Computed values

gas-phase reaction SnMe(NMe2)3 + HF → SnF(NMe2)3 + CH4 / ωB97M(2)//PBE0-D3(BJ) (remark: not checked against measurements) / ΔrH(298 K): -86.1 kJ/mol
the gas-phase reaction MoH2Cp2 + Si(OH)2(OSiH3)2 → MoH(OSi(OH)(OSiH3)2)Cp2 + H2, second reactant: a molecular model of a geminal silanol; surface modeled: silica / r2SCAN-D4//ωB97X-D3(BJ) (remark: not checked against measurements) / reaction enthalpy ΔH_r (298 K): -19.6 kJ/mol
MoCl₄ + H₂O → MoH(OH)Cl₄ (gas phase, oxidative addition) / PW6B95-D3(BJ)//ωB97X-D3(BJ) (remark: the same calculation in ωB97M-V missed its lab check on transition metals' reaction enthalpies) / reaction enthalpy ΔH_r (298 K): 115.3 kJ/mol
gas-phase reaction SiI3OCH(CH2N(CH3)2)(CH3) → SiIOCH(CH2N(CH3)2)(CH3) + I2 / optB88-vdW//PBE0-D3(BJ) (remark: not checked against measurements) / heat of reaction, ΔH, at 298 K: 191.0 kJ/mol
the gas-phase addition OsO4 + NH3 → OsO3(NH2)(OH) / CCSD(T)//ωB97X-D3(BJ) (remark: not checked against measurements) / reaction enthalpy ΔH_r (298 K): 74.0 kJ/mol
gas-phase reaction Hf(CH3O)(MeCp)2(CH3) + cyclo[NHSiH2NHSiH2] → Hf(cyclo[NSiH2NHSiH2])(CH3O)(MeCp)2 + CH4, second reactant: a molecular model of a silazane ring of two Si; surface modeled: silicon nitride / r2SCAN-D4//ωB97X-D3(BJ) (remark: not checked against measurements; a structure keeps a stray imaginary mode) / reaction enthalpy ΔH_r (298 K): -127.3 kJ/mol
gas-phase abstraction Pt(CH3)3Cp + H → Pt(CH2)(CH3)2Cp + H2 / ωB97M-V//ωB97X-D3(BJ) (remark: this method missed its lab check on transition metals' reaction enthalpies) / reaction enthalpy ΔH_r (298 K): -13.4 kJ/mol / reaction Gibbs energy Δ_rG at 100 °C and 1 bar: -20.2 kJ/mol / reaction Gibbs energy Δ_rG at 200 °C and 1 bar: -22.6 kJ/mol / reaction Gibbs energy Δ_rG at 300 °C and 1 bar: -25.2 kJ/mol / reaction Gibbs energy Δ_rG at 400 °C and 1 bar: -27.9 kJ/mol
gas-phase reaction Cu(P(CH3)3)Cp → CuCp + P(CH3)3 / CCSD(T)//PBE0-D3(BJ) (remark: not checked against measurements) / heat of reaction, ΔH, at 298 K: 231.6 kJ/mol
gas-phase ligand exchange MoH2Cp2 + Zn(C2H5)2 → MoH(C2H5)Cp2 + ZnH(C2H5) / r2SCAN-D4//ωB97X-D3(BJ) (remark: not checked against measurements) / reaction enthalpy ΔH_r (298 K): 48.3 kJ/mol
the gas-phase reaction Al(hfac)Cl2 → AlCl2 + hfac, hfac: hexafluoroacetylacetonate / PBE0-D3(BJ) (remark: not checked against measurements) / heat of reaction, ΔH, at 298 K: 558.2 kJ/mol / entropy change of the reaction at 298 K and 1 bar: 220 J/(mol K)
gas-phase reaction SiH2(NEt2)2 + H2O → SiH2(NEt2)(OH) + HNEt2 / ωB97M(2)//PBE0-D3(BJ) (remark: not checked against measurements) / ΔrH(298 K): -40.7 kJ/mol
gas-phase reaction CH3CHNC(CH3)NC(CH2)CH3 → CH3C(CH2)NCCH3 + CH3CHN / PBE0-D3(BJ) (remark: not checked against measurements) / heat of reaction, ΔH, at 298 K: 322.6 kJ/mol / entropy change of the reaction at 298 K and 1 bar: 195 J/(mol K)
the gas-phase reaction SiH2Cl2 + NH3 → SiH2Cl(NH2) + HCl / ωB97M(2)//PBE0-D3(BJ) / ΔrH(298 K): 26.0 kJ/mol
gas-phase oxidative addition Mo(CH2CHCH2)Cp(CO) + SiH4 → MoH(CH2CHCH2)(SiH3)Cp(CO) / ωB97M-V//ωB97X-D3(BJ) (remark: this method missed its lab check on transition metals' reaction enthalpies; the bond is only partly broken in the product) / reaction enthalpy ΔH_r (298 K): -117.6 kJ/mol / reaction Gibbs energy Δ_rG at 100 °C and 1 bar: -55.8 kJ/mol / reaction Gibbs energy Δ_rG at 200 °C and 1 bar: -39.1 kJ/mol / reaction Gibbs energy Δ_rG at 300 °C and 1 bar: -22.7 kJ/mol / reaction Gibbs energy Δ_rG at 400 °C and 1 bar: -6.4 kJ/mol
gas-phase reaction Al(CH3CH(CH3)O)Cl2 → Al(CH3CHO)Cl2 + CH3 / ωB97M(2)//PBE0-D3(BJ) (remark: not checked against measurements) / heat of reaction, ΔH, at 298 K: 372.7 kJ/mol
gas-phase reaction Ir(acac)(CO)2 → Ir(acac)(CO) + CO, acac: acetylacetonate / ωB97M(2)//PBE0-D3(BJ) (remark: not checked against measurements) / heat of reaction, ΔH, at 298 K: 292.5 kJ/mol
the gas-phase addition MoO2Cl2 + HI → MoO(OH)Cl2I / ωB97M-V//ωB97X-D3(BJ) (remark: not checked against measurements) / reaction enthalpy ΔH_r (298 K): 7.7 kJ/mol / reaction Gibbs energy Δ_rG at 100 °C and 1 bar: 58.7 kJ/mol / reaction Gibbs energy Δ_rG at 200 °C and 1 bar: 72.5 kJ/mol / reaction Gibbs energy Δ_rG at 300 °C and 1 bar: 86.3 kJ/mol / reaction Gibbs energy Δ_rG at 400 °C and 1 bar: 99.9 kJ/mol
gas-phase abstraction from Ga(C₂H₅)₃ by OH to form Ga(C₂H₄)(C₂H₅)₂ and H₂O / PBE0-D3(BJ)//ωB97X-D3(BJ) / reaction enthalpy ΔH_r (298 K): -118.8 kJ/mol
gas-phase reaction SiMe3(NC4H8) + H2O → SiMe2(NC4H8)(OH) + CH4, NC4H8: pyrrolidino / PBE0-D3(BJ) / ΔrH(298 K): -103.8 kJ/mol / ΔrS(298 K, 1 bar): -8 J/(mol K)
gas-phase reaction Si(CH3)3(OCH(CH2N(CH3)2)(CH3)) → Si(CH3)3(OCHCH3) + CH3N(CH2)CH3 / r2SCAN+rVV10//PBE0-D3(BJ) (remark: not checked against measurements) / heat of reaction, ΔH, at 298 K: 287.8 kJ/mol
gas-phase reaction vtms → SiH(CH3)3 + C2H2, vtms: vinyltrimethylsilane, SiC5H12 / rev-vdW-DF2//PBE0-D3(BJ) (remark: not checked against measurements) / heat of reaction, ΔH, at 298 K: 180.9 kJ/mol
the gas-phase oxidative addition Rh(Me-amd)(CO)2 + SiH4 → RhH(Me-amd)(SiH3)(CO)2, Me-amd: N,N'-dimethylacetamidinate / PBE0-D3(BJ)//ωB97X-D3(BJ) (remark: the same calculation in ωB97M-V missed its lab check on transition metals' reaction enthalpies) / reaction enthalpy ΔH_r (298 K): -9.8 kJ/mol
gas-phase reaction Rh(EtCp)(chd) → Rh(cyclo[CH2CHCHCHCHCH]) + cyclo[C(CH2CH3)CHCH2CHCH], chd: 1,3-cyclohexadiene / PBE0-D3(BJ) (remark: not checked against measurements; a ground state's spin is unsure) / heat of reaction, ΔH, at 298 K: 350.5 kJ/mol / entropy change of the reaction at 298 K and 1 bar: 205 J/(mol K)
gas-phase reaction BH2(vinyl) → BH3 + C2H2 / ωB97M(2)//PBE0-D3(BJ) (remark: not checked against measurements) / ΔrH(298 K): 202.8 kJ/mol
gas-phase reaction SiH3(NMe2) + H2O → SiH2(NMe2)(OH) + H2 / ωB97M(2)//PBE0-D3(BJ) / ΔrH(298 K): -96.0 kJ/mol
the gas-phase reaction SiI3CH2CHCH2 → CH2CHCH2I + SiI2 / RPBE//PBE0-D3(BJ) (remark: not checked against measurements) / heat of reaction, ΔH, at 298 K: 200.6 kJ/mol
gas-phase protolysis Pt(MeCp)(CH3)3 + HCl → Pt(MeCp)(CH3)2Cl + CH4 / r2SCAN-D4//ωB97X-D3(BJ) (remark: the same calculation in ωB97M-V missed its lab check on transition metals' reaction enthalpies) / reaction enthalpy ΔH_r (298 K): -80.8 kJ/mol
gas-phase reaction Al(EtCp)(CH3)2 → Al(cyclo[C(CH2)CHCHCHCH])(CH3)2 + CH3 / r2SCAN-D4//PBE0-D3(BJ) (remark: not checked against measurements) / heat of reaction, ΔH, at 298 K: 274.8 kJ/mol
gas-phase reaction AlH(CH3)F → Al(CH3) + HF / PBE0-D3(BJ) (remark: not checked against measurements) / heat of reaction, ΔH, at 298 K: 290.2 kJ/mol / entropy change of the reaction at 298 K and 1 bar: 115 J/(mol K)
gas-phase reaction Mo(NEt2)5 → Mo(NHEt)(NEt2)4 + C2H4 / ωB97M-V//PBE0-D3(BJ) (remark: not checked against measurements) / ΔrH(298 K): 37.9 kJ/mol / G(products) − G(reactants) at 298 K and 1 bar: -20 kJ/mol / G(products) − G(reactants) at 500 K and 1 bar: -58 kJ/mol / G(products) − G(reactants) at 700 K and 1 bar: -94 kJ/mol
gas-phase reaction Hf(CH3)2Cp2 + C6H5OH → Hf(OC6H5)(CH3)2Cp + CpH, second reactant: a molecular model of a phenolic hydroxyl; surface modeled: an oxidised carbon mask, or a resist / PBE0-D3(BJ)//ωB97X-D3(BJ) (remark: not checked against measurements) / reaction enthalpy ΔH_r (298 K): 7.6 kJ/mol
vapor-phase conversion of InCl₃ and Si₂H₆ into InHCl₂ and SiH₃SiH₂Cl by exchange of ligands / PW6B95-D3(BJ)//ωB97X-D3(BJ) (remark: not checked against measurements) / reaction enthalpy ΔH_r (298 K): 3.5 kJ/mol